tetragonal Fe1 Nb4 P1 in P4/mcc, No. 124 by r2SCAN (remark: metallic, and in good metals electrons carry most of the heat) → bulk-to-shear modulus ratio 2.08, speed of longitudinal sound waves 6.29 km s⁻¹, v_t 3.40 km s⁻¹, average elastic wave velocity v_m 3.80 km s⁻¹, characteristic Debye temperature Θ 451 K, minimum lattice thermal conductivity κ_min 1.2 W/(m·K)
hexagonal Al1 N2 Sc3 in P63/mmc, No. 194 by r2SCAN (remark: metallic, and in good metals electrons carry most of the heat) → bulk-to-shear modulus ratio 1.33, speed of longitudinal sound waves 8.60 km s⁻¹, v_t 5.27 km s⁻¹, average elastic wave velocity v_m 5.82 km s⁻¹, characteristic Debye temperature Θ 710 K, minimum lattice thermal conductivity κ_min 1.8 W/(m·K)